r²SCAN+rVV10 gives TcRb$_2$Br$_4$F$_2$ (space group C2/m, #12) an electron effective mass m* of 22.00 m₀. r2SCAN gives W$_2$GaKO$_8$ (space group P$\bar{3}$m1, #164) an electron effective mass m* of 3.40 m₀. r²SCAN+rVV10 predicts that Cs$_5$SiAs$_3$ (space group Pnma, #62) has an electron effective mass m* of 1.60 m₀. r²SCAN+rVV10 predicts that beta-K$_2$Te$_2$ has an electron effective mass m* of 0.47 m₀. r²SCAN+rVV10 predicts that OsNaH$_2$Cl$_8$ (space group C2/m, #12) has an electron effective mass m* of 4.80 m₀. r2SCAN gives NbNpCsO$_6$ (space group Imma, #74) an electron effective mass m* of 2.20 m₀. r2SCAN gives ZrSr$_2$F$_8$ (space group C2/m, #12) an electron effective mass m* of 21.00 m₀. r²SCAN+rVV10 predicts that PuHgFrSe$_3$ (space group Cmcm, #63) has an electron effective mass m* of 4.90 m₀.